DFT results

[PBE] ZrSc2CaO6 [P21/c], (0 1 0)-oriented surface, film 7.7 angstroms in thickness: computed smallest valence-to-conduction band gap at the same k-point = 3.790 eV